Simulation summary

| Crystal | Space group | System | Method | Remark | Result |
|---|---|---|---|---|---|
| interstitial H in amorphous InGaZnO4 | - | mean over samples, Fermi level at the conduction band minimum, against ½H2 | r²SCAN | a learned potential made the glass; the activation energy is too high, to judge by measurements | E_form,min + E_mig (long-range), charge +1 0.11 eV |
| Ta2N in the amorphous state | - | simulated melt quench, clamped nuclei | r2SCAN + Kubo-Greenwood on PBEsol geometries | this method missed its lab check on glasses; a learned potential made the glass | residual resistivity ρ0 214 uOhm cm |
| aluminum nitride (AlN) | - | Na at an interstitial site, charge state +1, free-carrier scattering neglected, directionally averaged | HSE06 (partly with r2SCAN force constants) + T-matrix and Boltzmann transport | the same calculation in r2SCAN missed its lab check on dopants that give free carriers; the defect's scattering is probably a little low | defect density threshold for 10% suppression of κph at T = 300 K 1.3e+19 cm^-3; defect density threshold for 50% suppression of κph at T = 300 K 2.1e+20 cm^-3 |
| beta-Ga2O3 | C2/m | interstitial N, charge +2, spin 1/2, about C1 symmetry, nucleus: N with 2 O at 1.30 to 1.35 Å and 1 Ga at 1.98 Å, part of the defect and with the most spin | HSE06 | - | isotropic hyperfine parameter A_iso of ¹⁴N 44.5 MHz; b(¹⁴N) in A∥ = a + 2b 39.5 MHz; CQ(¹⁴N) 4.97 MHz; EFG asymmetry parameter η 0.40; ∫(ρ↑ − ρ↓) dV over the atom's Voronoi cell 0.633 electrons; s contribution to the site's PAW-sphere spin magnetisation 0.023 electrons |
| beta-silicon nitride | P6_3/m | Si on the N site next to a substitutional O impurity at the N site, ground-state configuration in each charge state | HSE06 | not checked against measurements | ΔE_form at ε_vol = -1.5% (hydrostatic), q = -2, EF at VBM 382 meV; ΔE_form at ε_vol = +1.5% (hydrostatic), q = -2, EF at VBM -400 meV; strain-induced shift in formation energy under +2% in-plane biaxial strain on (001), q = -2, EF = E_VBM -839 meV; E_form(ε = -1%) − E_form(ε = 0), uniaxial σ ∥ [100], q = -2, EF = EV, lowest-energy orientation 53 meV; E_form(ε = +1%) − E_form(ε = 0), uniaxial σ ∥ [100], q = -2, EF = EV, lowest-energy orientation -179 meV |
| adsorbed CH2COH on Ir(111) | - | - | rev-vdW-DF2 | this method missed its lab check | energy of formation from CH4(g), H2O(g) and H2(g) 1.58 eV |
| Ru(0001) slab with an ordered (2×2) overlayer of O adatoms in threefold hcp positions (¼ monolayer) | - | surface O atom (bonded to 3 Ru, and to Hf of the adsorbate; 0.1 Å above the adsorbate-free surface's top heavy atom) beside intact adsorbed HfCp2Cl2, surface coverage 0.99 nm⁻² | r2SCAN on r2SCAN+rVV10 geometries | - | Bader atomic charge q(O) in the electronic ground state -1.08 e; Bader charge on O in the core-hole state, including the charge of the hole -0.76 e |
| Si2ON2 | Cmc21 | W on Si's site | r²SCAN | - | nearest-neighbour W–O distance, charge state 0 1.88 Å; W off-site displacement, q = 0 0.24 Å; nearest-neighbour W–O distance, charge state -1 1.76 Å; W off-site displacement, q = -1 0.72 Å |
| asymmetric 48.2° grain boundary (5 -7 1)/(-1 -1 1) (Σ15) in bcc Mo | - | - | r²SCAN | - | radius of the largest empty sphere, measured to the nearest nucleus 2.24 Å |
| alpha-quartz silica | - | H at an interstitial site next to a substitutional B impurity at the Si site, charge 0, C1 symmetry, local vibrational mode: the 2nd highest of 7 | HSE06 at r2SCAN's lattice | its lab check passed, but had no case like this | vibrational frequency in the harmonic approximation 1374 cm-1 |
| In-Ga-O in the amorphous phase (In:Ga at. ratio 1:1) | - | O atom (neighbours Ga at 1.93 Å (which has 5 O), In at 2.02 Å (5 O), In at 2.13 Å (6 O)), pristine structure from quench run 3, 1 eV line broadening, absolute energy scale set by the measured peak of ZnO | LAK with a full core hole on r2SCAN geometries | not checked against measurements; a learned potential made the glass | O K-edge absorption intensity at the top of peak 1 of 4 (as a cross section) 0.94 Mb; cross section at the 2nd of 4 maxima in the O K-edge NEXAFS 0.73 Mb; photoabsorption cross-section σ at the 3rd of 4 O K-edge peaks 0.68 Mb; σ_peak (O K-edge, peak 4 of 4) 0.47 Mb |
| silicon (Si) | - | N at an interstitial site next to a substitutional Sn dopant, charge +1, Cs symmetry, local vibrational mode: the 3rd highest of 3, mostly of atoms other than the defect's N | PBEsol at r2SCAN's lattice | the structure may be metastable in r2SCAN | harmonic frequency calculated in the 64-atom host supercell with one k-point 535 cm-1 |
| short-circuited metal-ferroelectric-metal capacitor of P4mm BaTiO3(001) with SrO-terminated SrRuO3(001) as the metal | - | 17 cation planes thick, ending in TiO2, cubic perovskite SrRuO3 strained to fit the film, abrupt single-domain model, with Hf in place of all the outermost cations at its top interface, polarized away from the top interface, at the interface that the polarization points toward | r2SCAN+rVV10 | not checked against measurements | area-normalised count of contacts from film titanium to electrode strontium 25.4 per nm²; d_min(Ti_film–Sr_electrode) 3.40 Å; avg. contact length, film Ti to electrode Sr 3.40 Å; area-normalised count of contacts from film barium to electrode strontium 6.4 per nm²; d_min(Ba_film–Sr_electrode) 3.97 Å; avg. contact length, film Ba to electrode Sr 3.97 Å |
| O vacancy near the interfaces of HfO2 over SiO2 on Si(110) | - | 1.0 Å into the amorphous SiO2 from interface 2, the first interface of SiO2 with HfO2, at a site bonded to 2 Hf + 1 Si | HSE06 | one site in one model; one charge is only metastable; includes a wider rearrangement of the stack; this method missed its lab check; includes rebonding | ΔQ (+2/0) 15.3 amu^½ Å |
| reaction MoH2Cp2* → MoH2(cyclo[CCHCHCHCH])(Cp)* + H* on Si-terminated tetragonal MoSi2(112) precovered with 15.7 Si per nm² | - | simulation cell of 1.65 nm² in the surface plane | r2SCAN+rVV10//rev-vdW-DF2 | the same calculation in rev-vdW-DF2 missed its lab check on clean surfaces' barriers; the barrier may be far too high, as the path may not begin at the reactant's lowest pose; the surface itself rearranges; the layer rearranges into a lower form than its reference; the search may have missed a lower arrangement of the layer; the layer is metastable | transition-state level on the energy profile, with the gas-phase reactant as zero 0.25 eV |
| the gas-phase oxidative addition Ru(C6H6) + HI → RuH(C6H6)I | - | - | ωB97X-D3(BJ) (ωB97X-V for some structures) | - | ΔS‡ for the triplet channel referenced to the isolated reactants (T = 298 K, p = 1 bar) -91.9 J/(mol K); zero-point component of ΔH‡ for the S = 1 pathway vs. separated reactants 1.4 kJ mol⁻¹ |